Compound & Symmetry & System & Functional & Remark & Result \\
\hline
Cu3Co2Hf3 & P-62m & - & SevenNet-0 (machine-learned potential) & doubtful: it relaxed to a cell whose proportions differ from the given one's by over 8% & elastic tensor component C44 33.39 GPa; Poisson's ratio (Voigt–Reuss–Hill average) 0.388; polycrystalline longitudinal sound velocity 3.597 km/s; shear sound speed (polycrystalline) 1.536 km/s; Debye temperature (elastic) 207.4 K \\
InAl5As4P2 & P3m1 & at 4 GPa & HSE06 & - & calculated band gap 2.25 eV \\
InS & Pnnm & [010], [001] shear strain component = +1.5% & GLLB-SC & - & hole effective mass (harmonic mean over directions) 0.608 m₀ \\
Bi2MgTe4 & R-3m & - & optB88-vdW & - & formation energy per atom -0.44 eV per atom \\